With PBEsol+D3, we obtain for lonsdaleite (carbon) (pressurized to 6 GPa) a directionally averaged hole effective mass (harmonic mean) of 0.453 m₀. Experiment gives C (diamond, Fd-3m) a hole mass of 1.1 m_e (single crystal, effective mass from Hall data, natural p-type, Hall measurements).